Relaxed structures from a DFT study of the reaction O-H* + TiCl4 → O-TiCl3* + HCl (first ligand exchange) on hydroxylated monoclinic HfO2(-111), with 2.3 terminal OH, 2.3 bridging OH and 2.3 H2O per nm²

They can include metastable forms, forms that only their symmetry keeps from distorting, and reference structures, such as a clean host or a free molecule. Many lattices were held, and may come from another functional. Learned potentials proposed many of the starting structures, and made any amorphous part.

A slab (3 Cl, 23 H, 36 Hf, 84 O and 1 Ti atoms), relaxed in r2SCAN+rVV10 with the first 54 atoms held:
147
Lattice="11.8704 0 0 -4.9449 11.0328 0 0 0 27.5" pbc="T T F"
H 5.781 0.335 6.001
H 0.175 4.016 6.002
H 6.436 7.677 6
H 2.74 1.61 6.149
H 3.403 8.965 6.148
O 3.085 2.509 6.249
H 2.27 3.106 6.204
H 9.008 5.277 6.155
H 8.532 6.772 6.204
O 3.746 9.864 6.249
H 2.93 10.46 6.204
O -2.521 6.178 6.25
O 6.57 0.337 6.549
O 7.226 7.679 6.548
O 0.964 4.016 6.55
H 7.351 2.435 6.778
H 1.745 6.111 6.779
H -3.86 9.795 6.774
O 7.866 3.129 7.224
O 2.26 6.805 7.224
O -3.345 10.486 7.223
O 10.631 0.476 7.784
O 5.026 4.154 7.785
O -0.58 7.831 7.784
O 4.208 0.469 7.934
O -1.398 4.146 7.936
O 4.867 7.824 7.936
Hf 9.511 2.274 8.338
Hf 3.906 5.952 8.338
Hf -1.699 9.63 8.337
Hf 3.778 2.548 8.42
Hf -1.828 6.225 8.42
Hf 4.438 9.903 8.42
O 8.237 0.675 8.486
O 2.632 4.353 8.487
O -2.974 8.031 8.483
Hf 6.253 0.118 8.598
O 1.75 1.951 8.561
Hf 0.649 3.796 8.598
O 8.016 5.628 8.565
Hf 6.913 7.473 8.598
O 2.41 9.307 8.561
Hf 0.501 0.396 8.9
Hf 6.766 4.074 8.9
Hf 1.161 7.751 8.899
O 5.815 2.093 9.198
O 0.21 5.771 9.199
O 6.476 9.449 9.198
O -0.583 2.231 9.48
O 5.682 5.909 9.48
O 0.077 9.586 9.479
O 8.479 3.11 9.806
O 2.873 6.789 9.806
O -2.731 10.466 9.805
O 3.74 2.861 10.457
O -1.864 6.541 10.454
O 4.403 10.193 10.451
O 6.623 0.159 10.836
O 1.02 3.842 10.838
O 7.269 7.522 10.839
O 0.211 0.298 11.023
O 6.469 3.976 11.025
O 0.866 7.643 11.022
Hf 5.456 1.998 11.347
Hf -0.141 5.68 11.357
Hf 6.13 9.347 11.354
O 4.204 0.409 11.569
Hf -0.263 2.301 11.611
O -1.4 4.096 11.571
O 4.861 7.767 11.623
Hf 0.395 9.647 11.607
Hf 5.993 5.986 11.66
O 9.647 1.69 11.813
Hf 8.513 3.505 11.786
O 4.046 5.352 11.833
Hf 2.907 7.14 11.824
O -1.56 9.046 11.819
Hf -2.7 10.846 11.808
Hf 8.403 0.097 12.014
Hf -2.821 7.468 12.034
Hf 2.789 3.775 12.052
O 1.776 1.821 12.4
O 8.03 5.504 12.371
O 2.438 9.136 12.394
O 7.239 1.948 12.554
O 1.627 5.61 12.579
O -3.974 9.295 12.564
O 4.495 2.869 12.935
O -1.118 6.595 12.927
O 5.175 10.276 12.921
O -0.232 2.685 13.619
O 0.427 10.04 13.613
O 6.005 6.336 13.692
O 8.858 3.566 13.893
O -2.366 10.905 13.928
O 3.253 7.164 14.025
O 8.03 0.032 14.133
O 2.484 3.718 14.23
O -3.189 7.365 14.2
Hf 1.482 1.714 14.513
Hf 7.743 5.375 14.475
Hf 2.124 9.057 14.493
O 0.223 0.172 14.747
Hf 7.609 1.986 14.69
O 6.508 3.783 14.725
O 0.875 7.494 14.789
Hf -3.601 9.356 14.809
O -0.004 5.107 14.876
Hf 1.957 5.655 14.855
Hf 5.132 10.643 14.944
O 5.662 1.382 14.97
Hf 4.499 3.167 14.989
Hf -1.157 6.917 14.964
O 6.292 8.798 14.981
Hf -1.275 3.531 15.085
Hf -0.614 10.846 15.099
Hf 4.986 7.301 15.226
O -1.558 8.974 15.432
O 9.589 1.662 15.453
O 3.867 9.102 15.522
O 3.229 1.593 15.613
O 9.477 5.296 15.613
O 4.131 5.245 15.714
O 0.365 2.645 16.179
O 6.62 6.104 16.195
O 1.023 9.934 16.184
H 0.875 3.289 16.7
H 1.563 10.509 16.743
O -3.827 9.487 16.841
O 7.329 1.938 16.912
O 1.578 5.514 16.851
H 7.133 6.52 16.905
O 5.163 3.262 17.005
H 6.466 2.427 17.131
O -0.519 6.951 17.11
O 5.798 10.725 17.092
H 11.022 0.608 17.236
H 0.313 6.354 17.167
H 6.653 10.181 17.179
H -0.197 7.85 17.267
H 8.008 2.24 17.527
Ti 5.092 4.929 17.497
H -3.104 9.357 17.458
H 2.229 5.477 17.57
Cl 4.616 7.425 17.758
Cl 6.968 4.894 18.829
Cl 3.515 4.637 19.097

A slab (3 Cl, 23 H, 36 Hf, 84 O and 1 Ti atoms), relaxed in r2SCAN+rVV10 with the first 54 atoms held:
147
Lattice="11.8704 0 0 -4.9449 11.0328 0 0 0 27.5" pbc="T T F"
H 5.781 0.335 6.001
H 0.175 4.016 6.001
H 6.436 7.677 6
H 2.74 1.61 6.149
H 3.403 8.965 6.148
O 3.085 2.509 6.249
H 2.27 3.106 6.204
H 9.008 5.277 6.155
H 8.532 6.772 6.205
O 3.746 9.864 6.249
H 2.931 10.46 6.204
O -2.521 6.178 6.25
O 6.57 0.337 6.549
O 7.226 7.679 6.548
O 0.965 4.016 6.55
H 7.351 2.435 6.778
H 1.745 6.111 6.779
H -3.86 9.795 6.774
O 7.866 3.129 7.224
O 2.26 6.805 7.224
O -3.345 10.486 7.223
O 10.631 0.476 7.784
O 5.025 4.154 7.785
O -0.58 7.831 7.784
O 4.208 0.469 7.934
O -1.397 4.146 7.936
O 4.867 7.824 7.935
Hf 9.511 2.274 8.338
Hf 3.906 5.952 8.338
Hf -1.699 9.63 8.337
Hf 3.778 2.548 8.42
Hf -1.828 6.225 8.42
Hf 4.438 9.903 8.42
O 8.237 0.675 8.486
O 2.632 4.353 8.487
O -2.974 8.031 8.483
Hf 6.253 0.118 8.597
O 1.75 1.951 8.561
Hf 0.649 3.796 8.598
O 8.016 5.628 8.565
Hf 6.913 7.473 8.598
O 2.41 9.307 8.561
Hf 0.501 0.396 8.899
Hf 6.766 4.074 8.9
Hf 1.161 7.751 8.899
O 5.815 2.093 9.198
O 0.21 5.771 9.199
O 6.476 9.449 9.198
O -0.583 2.231 9.48
O 5.682 5.909 9.48
O 0.077 9.586 9.479
O 8.479 3.11 9.806
O 2.873 6.789 9.806
O -2.731 10.466 9.805
O 4.416 10.223 10.446
O 3.738 2.852 10.459
O -1.855 6.552 10.451
O 6.616 0.183 10.837
O 1.016 3.84 10.834
O 7.287 7.532 10.84
O 0.207 0.298 11.019
O 6.466 3.968 11.022
O 0.856 7.645 11.026
Hf 5.454 2 11.349
Hf -0.138 5.673 11.349
Hf 6.132 9.353 11.35
O -1.407 4.086 11.54
O 4.862 7.77 11.547
O 4.203 0.41 11.573
Hf -0.27 2.299 11.612
Hf 5.995 5.983 11.616
Hf 0.397 9.658 11.641
O 9.647 1.692 11.849
Hf 8.515 3.508 11.798
O 4.048 5.354 11.832
Hf 2.906 7.167 11.799
Hf -2.691 10.859 11.817
O -1.548 9.046 11.881
Hf 8.395 0.095 12.018
Hf 2.781 3.775 12.046
Hf -2.816 7.455 12.038
O 2.435 9.174 12.34
O 1.748 1.816 12.394
O 8.025 5.497 12.369
O 7.226 1.953 12.584
O 1.636 5.605 12.564
O -3.953 9.324 12.567
O -1.147 6.49 12.934
O 5.148 10.235 12.919
O 4.486 2.868 12.95
O -0.229 2.753 13.627
O 6.036 6.403 13.617
O 0.463 10.084 13.656
O 8.836 3.581 13.917
O 3.279 7.26 13.902
O 2.639 0.005 14.026
O 8.034 0.012 14.152
O 2.43 3.686 14.199
O -3.187 7.37 14.173
Hf 1.45 1.755 14.525
Hf 7.754 5.426 14.501
O 0.848 7.492 14.525
Hf 2.177 9.041 14.471
O 0.209 0.172 14.657
Hf 7.582 2 14.698
O 6.478 3.848 14.739
Hf 2.007 5.716 14.77
Hf -3.598 9.369 14.774
Hf -1.11 6.924 14.95
Hf 5.131 10.606 14.945
Hf 4.502 3.327 14.964
O 6.308 8.801 14.967
O 5.622 1.432 15.072
Hf -1.292 3.537 15.114
O 0.086 5.089 15.136
Hf 5.005 7.22 15.117
Hf -0.571 10.828 15.199
O -1.56 8.948 15.341
O 9.55 1.643 15.43
O 4.052 5.304 15.375
O -2.376 5.321 15.603
O 3.918 9.015 15.6
O 3.124 1.788 15.891
O 1.141 9.85 16.101
O 0.225 2.474 16.189
O 6.661 6.32 16.163
O 2.06 6.581 16.664
H 7.182 6.915 16.719
O -3.839 9.437 16.82
O 7.504 2.572 16.877
H 0.737 2.966 16.862
H 0.618 6.891 17.042
H 1.43 9.87 17.015
H 11.127 0.695 17.08
O 4.956 3.176 17.109
O -0.391 7.112 17.06
H 6.718 10.244 17.126
O 5.868 10.807 17.059
H 6.595 2.848 17.177
H 2.554 6.09 17.332
H -0.455 8.047 17.296
H -3.067 9.58 17.378
H 7.958 2.094 17.578
Ti 3.708 2.24 17.784
Cl -1.016 10.831 17.818
Cl 2.026 3.726 18.242
Cl 4.433 2.105 19.922
